1. SnGeSiO6 (P312), -4.5% (0001) biaxial strain: r²SCAN lowest zone-center optical phonon frequency (negative if imaginary) 233.4 1/cm, average ε∞ 3.665, static refractive index n(0) averaged over directions 1.914, linear birefringence (e-ray index minus o-ray index) 0.023
2. B4NP2As (Pm): GFN1-xTB (tight binding) lowest zone-center optical phonon frequency (negative if imaginary) 170.3 1/cm
3. CoCu2 (P-62m): EAM (force field) lowest zone-center optical phonon frequency (negative if imaginary) 16.27 1/cm
4. Co6Zn3Si2Ge (Cmmm), +2% (001) biaxial strain, out-of-plane dimension fixed: r²SCAN lowest zone-center optical phonon frequency (negative if imaginary) 119.1 1/cm